According to DFT (LDA), HfAuMg2 in F-43m has a lowest zone-centre optic mode frequency (negative when imaginary) of 92.94 cm^-1.

According to DFT (r2SCAN), L12 TiPd3 in Pm-3m (+2% biaxial strain in the (001) plane, other dimensions held) has a lowest zone-centre optic mode frequency (negative when imaginary) of 113.7 cm^-1.

According to rev-vdW-DF2, ZrMoS2Te2 in P3m1 has a lowest zone-centre optic mode frequency (negative when imaginary) of 19.08 cm^-1.

At the PET-OMAD-S (machine-learned potential) level, SrPt2ZnCd in I-4m2, no. 119 shows a lowest zone-centre optic mode frequency (negative when imaginary) of 64.98 cm^-1.

At the rVV10 level, Ti3SSe3Te2 in P3m1, no. 156 shows a lowest zone-centre optic mode frequency (negative when imaginary) of 21.29 cm^-1.

According to DFT (PBEsol), SrMgC4 in Cmmm, no. 65 has a lowest zone-centre optic mode frequency (negative when imaginary) of -168.3 cm^-1, a direction-averaged optical dielectric constant of 3.748 and an isotropically averaged refractive index n(λ → ∞) of 1.936.

According to DFT (r2SCAN), NbRhNi2 in P4/mmm, no. 123 has a lowest zone-centre optic mode frequency (negative when imaginary) of 147.1 cm^-1, a basal-plane ρe-ph at 300 K of 9.146 micro-ohm cm, a c-axis ρe-ph at 300 K of 9.636 micro-ohm cm, a dimensionless electron–phonon coupling λel-ph of 0.075 and an electron mean free path at 300 K of 54.10 nm.

At the DFT (PBEsol) level, BaRhAu2 in R-3m shows a lowest zone-centre optic mode frequency (negative when imaginary) of 48.93 cm^-1, a basal-plane ρe-ph at 300 K of 20.54 micro-ohm cm, a c-axis ρe-ph at 300 K of 120.5 micro-ohm cm, a dimensionless electron–phonon coupling λel-ph of 0.364 and an electron mean free path at 300 K of 6.407 nm.